TaAgAl2 in P4/mmm by r2SCAN => average Ta Bader charge -0.15 e, average Ag Bader charge -1.21 e, average Al Bader charge 0.68 e
CsTl2PBr6 in R3m by r2SCAN+rVV10 shifted to the HSE06 gap => ordinary-ray index of refraction at a wavelength of 589 nm 2.33, refractive index along the c axis at 589 nm 2.43
Pd4AuAs (palladium gold arsenide) in #12 by r2SCAN => perceptual lightness L* 81, a* value 0.00, colour coordinate b* 5, C*ab 5
CaMg2Cu9 intermetallic in #166 by r2SCAN => orbital-resolved DOS at EF for Ca 3d (eV⁻¹ per Ca atom) 0.32, orbital-resolved DOS at EF for Cu 3d (eV⁻¹ per Cu atom) 0.076
Na6Br5Cl in #12 by r2SCAN+rVV10 => ΔE_hull 4 meV atom⁻¹, cohesive energy 3.15 eV atom⁻¹, density 3.18 g/cc
ZnPt3O8 (zinc platinum oxide) in #166 by r2SCAN+rVV10 => ρλ along the worst axis 96.9 ×10⁻¹⁶ Ω m², degree of spin polarization of the current -100 %
LiZr4S8 (lithium zirconium sulfide) in #216 by r2SCAN => orbital-resolved DOS at EF for Zr 4d (eV⁻¹ per Zr atom) 0.74, orbital-resolved DOS at EF for S 3p (eV⁻¹ per S atom) 0.061
YAlIrO6 in P-31c by r2SCAN => ΔE_hull 18 meV atom⁻¹, cohesive energy 5.87 eV atom⁻¹, density 6.35 g/cc, heat of formation with spin-orbit effects included -2.340 eV atom⁻¹, cohesion energy calculated with SO coupling 5.80 eV atom⁻¹
ScPdGa4 in Cmcm by r2SCAN => perceptual lightness L* 84, a* value -1, colour coordinate b* 1, C*ab 1
Ti6CrSb2 (titanium chromium antimonide) in #189 by r2SCAN (remark: metallic, and in good metals electrons carry most of the heat) => B/G ratio 1.95, longitudinal sound velocity 5.52 km/s, speed of sound (transverse waves) 3.05 km/s, mean acoustic wave velocity 3.39 km/s, Debye temperature θD 387 K, minimum lattice thermal conductivity κ_min 0.95 W/(m·K)
Y3Pd7As4 (yttrium palladium arsenide) in #12 by r2SCAN => Im ε_inter at ħω = 0.5 eV 49, Im ε_inter at ħω = 0.75 eV 32, Im ε_inter at ħω = 1 eV 25, Im ε_inter at ħω = 1.25 eV 22, Im ε_inter at ħω = 1.5 eV 18, Im ε_inter at ħω = 2 eV 14
RbKFeCl4 (rubidium potassium iron chloride) in #4 by r2SCAN+U+rVV10 => magnetic moment per atom 0.00 μB per atom
In2Ti3S8 (indium titanium sulfide) in #12 by r2SCAN => In 5s orbital occupancy per atom 1.0, mean energy of the filled indium 5s states measured from the Fermi level -7.44 eV, In 5p orbital occupancy per atom 1.5, Ti 3d orbital occupancy per atom 2.6, mean energy of the filled titanium 3d states measured from the Fermi level -3.14 eV, S 3p orbital occupancy per atom 4.7
YMg11In in C2/m by r2SCAN => Y 4d orbital occupancy per atom 2.7, mean energy of the filled yttrium 4d states measured from the Fermi level -1.22 eV, In 5s orbital occupancy per atom 1.6, mean energy of the filled indium 5s states measured from the Fermi level -6.06 eV, In 5p orbital occupancy per atom 3.8, mean energy of the filled indium 5p states measured from the Fermi level -2.72 eV
SF7B in #62 by r2SCAN+rVV10 => magnitude of CQ(S) 38.1 MHz, highest S NQR frequency 19.1 MHz
ordered Hf0.25Zr0.75V2 in #160 by r2SCAN => ΔEf 0.06 eV atom⁻¹
SrCuAlGe2 in I-4m2 by r2SCAN => principal component of the electric field gradient at the germanium site 10.2 ×10²¹ V/m², quadrupole asymmetry parameter for germanium 0.27, magnitude of CQ(Ge) 48.3 MHz, highest Ge NQR frequency 7.99 MHz
Cu3Sr2O4Cl2 in #139 by r2SCAN+U => site-projected magnetic moment of O 0.08 μ_B
Sc4NiSi8 (scandium nickel silicide) in #25 by r2SCAN => orbital-resolved DOS at EF for Sc 3d (eV⁻¹ per Sc atom) 0.40, orbital-resolved DOS at EF for Ni 3d (eV⁻¹ per Ni atom) 0.23, orbital-resolved DOS at EF for Si 3p (eV⁻¹ per Si atom) 0.17
FeRh2Pt6 in P42/mnm by r2SCAN => theoretical band gap with SOC 0.00 eV
RuIrGe2 (ruthenium iridium germanide) in #26 by r2SCAN => ρλ along the worst axis 37.2 ×10⁻¹⁶ Ω m²
SnNiZr half-Heusler by r2SCAN => band gap pressure coefficient 5.9 meV/GPa, theoretical change in band gap per unit volumetric strain -0.78 eV, theoretical change in the smallest direct energy gap per unit volumetric strain 0.33 eV, bulk modulus −V(∂P/∂V) 132 GPa
YMg14Si in Amm2 by r2SCAN => mean atomic volume 22.5 Å³ per atom
Ba4Sc3UO12 (barium scandium uranium oxide) in #229 by r2SCAN => average Ba Bader charge 1.59 e, average Sc Bader charge 2.09 e, average U Bader charge 2.91 e, average O Bader charge -1.29 e